Compound & System & Functional & Remark & Activation energy Ea measured from the adsorbed state [eV] & ΔETS (vs. separated reactants) [eV] & Transition-state energy relative to the adsorbed products [eV] & Overall Ea (max. rise from any state to a later state, incl. desorption) [eV] \\
\hline
α-cristobalite SiO2(101) with a single-silanol density of 4.9 nm⁻² & reaction O-H* + Al(OMe)3 → O-Al(OMe)2* + MeOH (first ligand exchange), periodic cell with a 1.63 nm² cross section & HSE06-D3(BJ)//r2SCAN+rVV10 with a ωB97M-V cluster correction & r2SCAN+rVV10 missed its lab check on barriers & 0.40 & -1.50 & 1.16 & 1.07 \\